Calculations on PbGeSi4 (P3m1, No. 156) with r²SCAN (remark: without LO-TO splitting) yield a top zone-centre optical mode of 483 cm^-1.
Calculations on ScRhS (F-43m, No. 216) with GGA-PBEsol yield a longitudinal wave speed cL in a polycrystal of 5.544 km s⁻¹, a speed of sound (shear waves, polycrystal) of 2.466 km s⁻¹ and a Debye temperature from elastic constants of 324.3 K.
Calculations on BeZn4Se5 (I-4m2, No. 119) with r²SCAN (remark: without LO-TO splitting) yield a top zone-centre optical mode of 505 cm^-1.
Calculations on LaHS2 (P21/m, No. 11) (-3% strain along [100], no Poisson relaxation) with rSCAN yield a computed minimum vertical band gap of 2.742 eV.
Calculations on TaRuCo (P63/mmc) (-1.5% uniaxial strain along [0001]) with v2-sregTM yield a density of states N(E) averaged over approximately EF ± 0.2 eV of 0.636 states/eV per atom.
Calculations on Au4Al (C2/m, No. 12) with GGA-PBEsol yield a computed E_gap of 0.0 eV. Experiment gives Au4Al (cubic) a band gap of 0 eV (metallic, no gap).
Calculations on Al2In2PAsSb2 (Cm, No. 8) (-1.5% strain along [100], no Poisson relaxation) with MACE-MPA-0 (machine-learned potential) yield a lowest zone-center optical phonon frequency (negative if imaginary) of 40.26 cm^-1.
Calculations on Be2SnZn2Te5 (Imm2, No. 44) with HSE yield a computed minimum vertical band gap of 1.505 eV.